When the reaction O-H* + Hf(MeCp)2Me(OMe) → O-Hf(MeCp)2Me* + MeOH (Hf(MeCp)2Me(OMe) = methoxo(methyl)bis(methylcyclopentadienyl)hafnium) on amorphous HfO₂ with 6.7 OH per 100 Å² of surface (1.19 nm² of surface per supercell) is calculated with HSE06-D3(BJ)//r2SCAN+rVV10 (remark: r2SCAN+rVV10 missed its lab check on barriers; a lower path may exist; one patch of a glass that a learned potential made), the activation barrier relative to the adsorbed state is 1.01 eV and the apparent activation energy relative to the separated reactants is -0.85 eV. When the gas-phase reaction Ru(C2H5)Cp(CO)2 + cyclo[OSiH2OSiH2OSiH2OSiH2] → Ru(OSiH2OSiH2OSiH2OSiH2CH2CH3)Cp(CO)2 (second reactant: a molecular model of a siloxane ring of four Si; surface modeled: silica) is calculated with PBE0-D3(BJ)//ωB97X-D3(BJ) (remark: not checked against measurements), the Δ_rH(298 K) is 87.6 kJ mol⁻¹. When gallium-doped wurtzite Al₀.₇₅Sc₀.₂₅N (16.7% of cation sites) (zero stress, one Al₂₈Sc₁₂Ga₈N₄₈ SQS supercell, coherent switching path through the planar layered-hexagonal structure) is calculated with PBEsol, the ferroelectric polarization P_s along c, half of the total reversal 2P_s is 118.4 μC cm⁻². We ran optB88-vdW//rev-vdW-DF2 on Ti(HF)NF₃(ads) on TiN(100) with N/Ti termination (remark: the same calculation in rev-vdW-DF2 missed its lab check; some starts fell apart, so it may be short-lived) and found that its ΔE_form (ref. Ti(s), HF(g), NH₃(g), H₂(g)) is -7.93 eV. When an O atom (bonded to 3 In and 1 Zn; 1.64 Å from the defect) at interstitial H (charge -1; as a hydroxyl; nearest metals In at 2.5 Å, In at 2.6 Å, Zn at 2.6 Å, Zn at 2.7 Å and In at 2.9 Å) in amorphous InGaZnO_x (In/Ga/Zn molar ratio 5/1/6) is calculated with r²SCAN (remark: not checked against measurements; a learned potential made the glass; it may ionize in a larger cell; metals trap two of the electrons, and in HSE06 such forms are almost never as stable as charge +1; includes a lasting rearrangement of the glass; without the cell's charged background, about 0.2 eV higher per unit of positive charge; with the core hole its sign may differ), the initial-state O 1s core-level binding energy shift relative to the O average in the defect-free film is 0.02 eV and the initial-state ΔBE(O 1s) vs. the same atom without the defect is 0.21 eV. We ran RPBE//rev-vdW-DF2 on the (101) surface of tungsten disilicide (WSi₂) (No. 139) (outer planes as cut: Si/Si/W/Si at depths of 0.0/1.0/2.0/3.0 Å, axes: 3.2 × 3.2 × 7.9 Å) (remark: not checked against measurements) and found that its surface formation energy (at mid-range chemical potentials) is 2.4 J/m². When the product complex of the gas-phase reaction Ti(N(CH3)2)4 + C6H5OH → Ti(OC6H5)(N(CH3)2)3 + HN(CH3)2 (singlet; second reactant: a molecular model of a phenolic hydroxyl; surface modeled: an oxidised carbon mask, or a resist) is calculated with ωB97X-D3(BJ), the S − S(separated reactants) at 298 K and 1 bar is -201.0 J/(mol K) and the net charge of the first reactant fragment from Hirshfeld population analysis is 0.15 e. We ran PBEsol on diffusion of the Si vacancy along the coincidence interface of tetragonal MoSi2(110) with Ti(0001) (surface cell ratio 4:9, misorientation 0.1°, Ti strain ε1 = 2.8%, ε2 = 2.5%) (remark: the same calculation in r2SCAN missed its lab check; an idealized interface) and found that its defect formation energy at the boundary minus that of the same defect in bulk MoSi₂ is -1.68 eV. When a surface Al atom (bonded to 5 O; 0.6 Å below the adsorbate-free surface's top heavy atom) beside reacted ZnMe2 (split into CH3Zn (on O) and CH3 (on Al)) on pristine α-Al₂O₃(0001) (adsorbed at an areal density of 0.73/nm²) is calculated with PBEsol ΔSCF on r2SCAN+rVV10 geometries (remark: its lab check passed, but had no case like this; other products may be lower), the Al 2p3/2 core-level shift with respect to the substrate line is -0.16 eV. We ran r²SCAN on an O atom (bonded to 1 In, 1 Ga and 1 Zn; 3.01 Å from the defect) at an O vacancy holding two H (charge 0; as two H on metals; the missing O was bonded to 2 In and 1 Ga; nearest metals Ga at 1.8 Å, In at 2.3 Å, In at 2.4 Å, Ga at 3.2 Å and Ga at 3.4 Å) in a-InGaZnO₄ at a low density of 5.24 g/cm³ (remark: such values missed their lab check; a learned potential made the glass) and found that its electric quadrupole coupling constant C_Q of the O-17 nucleus is 5.46 MHz and its asymmetry parameter of the nuclear quadrupole interaction is 0.19. We ran r2SCAN-D4//rev-vdW-DF2 on solid Sr(C5Me5)2(C4H10O) (C4H10O has SMILES CCOCC) (molecular crystal, space group P212121, 4 formula units per primitive cell, an ordered model of a disordered crystal) (remark: the same calculation in rev-vdW-DF2 missed its lab check on differences between like compounds) and found that its static sublimation energy without vibrational contributions is 128.6 kJ mol⁻¹, its estimated sublimation enthalpy ΔH_sub at 298 K (static ΔE_sub − 2RT) is 123.7 kJ mol⁻¹ and its D4 London dispersion contribution to the sublimation energy (no vibrations) is 80.6 kJ mol⁻¹. When the gas-phase dissociative ionization e⁻ + Me2S2 → CH3SS⁺ + CH3 + 2 e⁻ (parent molecule: dimethyl disulfide) is calculated with r2SCAN-D4//ωB97X-D3(BJ) (remark: not checked against measurements), the thermochemical onset at 0 K is 10.90 eV. We ran HISS on P_In near the Al₂O₃/In-terminated InP(001) interface (0.9 Å into the InP from interface 1, the upper cation-terminated (001) face of InP against Al2O3, at a site bonded to 3 O + 2 P) (remark: one site in one model; the same calculation in HSE06 missed its lab check) and found that its thermodynamic charge transition level ε(0/-1) referenced to the InP valence band maximum is 1.18 eV. When an O atom (in C4H11OSi; bonded to C and Si) of reacted SiMe3(OEt) (split into C4H11OSi (on Ru) and CH3 (on Ru)) on bare Ru(0001) (coverage 0.99 per nm²) is calculated with r2SCAN on r2SCAN+rVV10 geometries (remark: other products may be lower), the O Bader charge (ground state) is -1.37 e, the final-state Bader charge of O, including the core-hole charge is -0.81 e and the core-hole-induced increase in the adsorbate's Bader electron count (overestimates CT) is 0.68. We ran ωB97M-V/SMD//B3LYP-D4 on the aqueous cleavage of the Hf-O bond of HfF3-OSi(OH)3 (a cluster model of a silicate of Hf) by water (hydrolysis in pure H₂O, 3 explicit waters in addition to the reactants) (remark: this method missed its lab check; rough, as its top isn't a saddle; the metal has fewer neighbors than in many solids, so may react far more easily than its film; the metal may hold too few waters; ωB97M-V's barriers on metals are below measured ones; forms with a further bridge, which can be much lower, were left out) and found that its gas-phase ΔE_el part of the activation Gibbs energy at 25 °C is 74.7 kJ mol⁻¹, its continuum solvation term of the activation Gibbs energy ΔG‡ at 25 °C is 2.8 kJ mol⁻¹, its ZPE correction to the activation free energy at 25 °C is -7.3 kJ mol⁻¹, its thermal enthalpy term ΔH‡_therm of the Gibbs energy of activation at 25 °C is -0.4 kJ mol⁻¹ and its contribution of the entropy of activation to ΔG‡ at 25 °C (−TΔS‡) is -0.6 kJ mol⁻¹. We ran optB88-vdW//rev-vdW-DF2 on the reaction Al(CH3)3* → Al(CH3)2* + CH3* on Ni(111) (remark: this method puts whole depositions too far uphill) and found that its Δ_rE for separately adsorbed species is -0.37 eV. We ran r2SCAN+rVV10 + harmonic transition-state theory on rescaled rev-vdW-DF2 geometries and vibrations on outward F diffusion at Al₃Sc(111) (Al/Sc termination) (1.1 F atoms/nm², from the lowest-energy site at a depth of 2.15–4.3 Å to the lowest-energy site within 2.15 Å below the surface) (remark: not checked against measurements) and found that its log₁₀(k/s⁻¹) at 200 °C is 11.5, its log₁₀(k/s⁻¹) at 300 °C is 11.7 and its log₁₀(k/s⁻¹) at 400 °C is 11.8. We ran HSE06 on r2SCAN+rVV10 geometries on wurtzite AlN with La on 16.7% of the cation sites ((0001) film at -2% biaxial strain, one quasi-random Al40La8N48 cell, lowest unconstrained path found for polarization reversal in 48 formula units) and found that its calculated energy band gap (at the transition state) is 3.5 eV. We ran r2SCAN+rVV10 on the reaction SiHCl3(g) → SiHCl2* + Cl* (dissociative adsorption) at the two atoms of one dimer (bare Si and bare Si) on otherwise H-covered Si(001)-2×1, with one Sn atom just under the site (2.36 nm² cell) and found that its difference in zero-point energy between the transition state and the adsorbed state is -0.01 eV, its ZPE(TS) − ZPE(separated reactants) is 0.00 eV, its zero-point energy correction to the adsorption energy before reaction is 0.01 eV and its ZPE contribution to the overall reaction energy, from the separated reactants to the product is 0.03 eV. We ran rev-vdW-DF2//r2SCAN+rVV10 on the removal of one surface atom as InF3(g) on originally adsorbate-free bixbyite In₂O₃(111) following oxygen-to-fluorine exchange (1.7 O removed per nm², 2 F added per O removed) (periodic surface cell, 1.78 nm² in area) (remark: not checked against measurements; an upper bound) and found that its E_removal (easiest site found, any ligands from the surface) is 6.41 eV. We ran HSE06 on r2SCAN+rVV10 geometries on monolayer CuInP₂S₆ in the CuInP₂S₆-type structure (+4% equibiaxial strain, geometry optimization from a polar initial guess, dipole moment upward) (remark: not checked against measurements) and found that its calculated energy band gap is 2.4 eV. When P on Si's site next to a vacancy of Si in fluorite-type CoSi2 (Fm-3m) (in the lowest form on its migration path) is calculated with r²SCAN (remark: not checked against measurements), the relaxation volume ΔV_rel is -6.3 Å3. When the gas-phase conversion of AlH(CH₃)₂ to AlH(SiH₃)(CH₃) via silylation by Si₂H₆ with release of SiH₃CH₃ is calculated with transition-state theory with Eckart tunneling on ωB97M-V//ωB97X-D3(BJ) (remark: not checked against measurements), the log10 of the reaction efficiency k/k_coll at 100 °C in the high-pressure limit is -24.8, the log10 of the reaction efficiency k/k_coll at 200 °C in the high-pressure limit is -20.8, the log10 of the reaction efficiency k/k_coll at 300 °C in the high-pressure limit is -18.2 and the log10 of the reaction efficiency k/k_coll at 400 °C in the high-pressure limit is -16.3. We ran r2SCAN+rVV10 on the reaction N-H* + WCl5 → N-WCl4* + HCl (first ligand exchange) on β-Si₃N₄(0001), surface coverage 6.0 NH₂ nm⁻² and 6.0 NH nm⁻² (slab model with a 1.50 nm² lateral cell) (remark: not checked against measurements; includes a rearrangement after desorption; other bonds change too) and found that its product desorption energy is -0.62 eV.